Compound	Case	Functional	Remark	Result
methylated amorphous SiO2 (a model of SiOCH), with 2.8 Si-CH3 and 1.4 OH per nm²	reaction O-H* + APTES → O-Si(OEt)2(C3H8N)* + EtOH (APTES = (3-aminopropyl)triethoxysilane), 1.45 nm² cell	optB88-vdW//r2SCAN+rVV10	r2SCAN+rVV10 missed its lab check on barriers; one patch of a glass that a learned potential made; the slab may have a lower form	activation barrier (from the adsorbed state) 1.18 eV; transition-state energy (relative to the separated reactants) -0.48 eV
Si(111) with a monolayer of H (one on each outermost Si atom)	etch step (*Si)SiF3 + HF(g) + H2O(g) → *SiH + H2O(g) + SiF4(g) (HF breaking the last Si-Si back bond, with H2O as the proton's relay), 1.15 nm² surface cell	HSE06-D3(BJ)//r2SCAN+rVV10 with a ωB97M-V cluster correction	r2SCAN+rVV10 missed its lab check on barriers; a lower path may exist	activation barrier (from the adsorbed state) 1.64 eV; transition-state energy (relative to the separated reactants) 0.94 eV; reverse barrier (from the adsorbed products) 2.45 eV